Computed values

formula & case & functional & result \\
\hline
first transition state in the aqueous cleavage of the Sn-O bond of Sn(OH)3-OGa(OH)2(H2O) (a cluster model of an oxide of In, Ga, Zn or Sn, such as IGZO or ITO) by H2O2 (keeping its O-O bond) & 3 further explicit waters, etchant at 1 mol/L, a path on which the metal first binds the new group; at this point: Sn-O forms & B3LYP-D4/C-PCM & tin–oxygen separation along the bond to the leaving group 1.949 Å; absolute value of the imaginary frequency 91 cm⁻¹; internuclear distance of the nascent Sn–O bond 3.116 Å; angle θ between the incipient bond and the bond to the leaving group (LG) 83 degrees \\
gaseous Sn(dmamp) & name: (1-dimethylamino-2-methyl-2-propoxo)tin & ωB97X-D3(BJ) & Sn–O distance 2.032 Å; Sn–N distance 2.413 Å; N-Sn-O bond angle 78 degrees \\
the second transition state in the aqueous cleavage of the Sn-O bond of Sn(CH3)(OH)2-OSn(OH)2CH3 (a cluster model of a tin-oxo resist) by H2O2 (keeping its O-O bond) & 3 further explicit waters, etchant at 1 mol/L, a path on which the metal first binds the new group; at this point: 2 H transfers & B3LYP-D4/C-PCM & tin–oxygen separation along the bond to the leaving group 2.055 Å; absolute value of the imaginary frequency 880 cm⁻¹ \\
first intermediate in the aqueous cleavage of the Sn-O bond of Sn(OH)3-OZn(OH)(H2O)2 (a cluster model of an oxide of In, Ga, Zn or Sn, such as IGZO or ITO) by HF & 3 further explicit waters, etchant at 1 mol/L, a path on which the metal first binds the new group; at this point: with the bond whole and a new group other than water on the metal & B3LYP-D4/C-PCM & tin–oxygen separation along the bond to the leaving group 2.124 Å; tin–fluorine distance in the new bond 2.047 Å; entering group–reaction centre–leaving group bond angle 87 degrees \\
Sn(OH)$_2$F–OSn(OH)$_3$ in aqueous solution & reactant, before attack at the bond written as a dash & B3LYP-D4/C-PCM & tin–oxygen separation along the bond to the leaving group 1.966 Å \\